We ran r²SCAN+rVV10 on ZnO (wurtzite), Zr content 2.08% of cation sites, compensating cation vacancies 2.08% of cation sites (stress-free, one quasi-random Zn46ZrO48 cell) and found that its mean atomic charge of Zn from Bader analysis is 1.29 e, its mean atomic charge of Zr from Bader analysis is 2.58 e and its mean atomic charge of O from Bader analysis is -1.29 e.
When ZnO (wurtzite), Sc content 12.5% of cation sites, compensating cation vacancies 6.25% of cation sites (stress-free, one quasi-random Zn39Sc6O48 cell) is calculated with r²SCAN+rVV10, the mean atomic charge of Zn from Bader analysis is 1.29 e, the mean atomic charge of Sc from Bader analysis is 2.04 e and the mean atomic charge of O from Bader analysis is -1.30 e.
When cubic zinc-blende Zn<sub>0.67</sub>Mg<sub>0.33</sub>O with 4.17% of the cations substituted by Ca (stress-free, one quasi-random Zn30Mg16Ca2O48 cell) is calculated with r²SCAN+rVV10, the mean atomic charge of Zn from Bader analysis is 1.26 e, the mean atomic charge of Mg from Bader analysis is 1.73 e, the mean atomic charge of Ca from Bader analysis is 1.52 e and the mean atomic charge of O from Bader analysis is -1.43 e.